[PBEsol] Ti3TaAl4 [C2/m, #12]: bulk modulus = 132 GPa
[PET-OMAD-S (machine-learned potential)] WCu2Al [P4/mmm, #123] (remark: doubtful: it relaxed to a cell whose proportions differ from the given one's by over 8%): bulk modulus = 165 GPa
[PBEsol] Sc6Co3In2Ga [Cmmm, #65]: bulk modulus = 95 GPa
[MACE-MPA-0 (machine-learned potential)] K2Bi2O5 [P1, #1]: bulk modulus = 24 GPa
[PET-MAD-S 1.6 (machine-learned potential)] RaTiO3 [Pm-3m, #221]: bulk modulus = 150 GPa
[PBEsol] MgZn3Si2S8 [R-3m]: bulk modulus = 90 GPa
[PBEsol] LaPt3Ga4 [P4/mmm, #123]: bulk modulus = 130 GPa
[PET-OMAD-S (machine-learned potential)] Ta4Nb3 [P6/mmm, #191]: bulk modulus = 172 GPa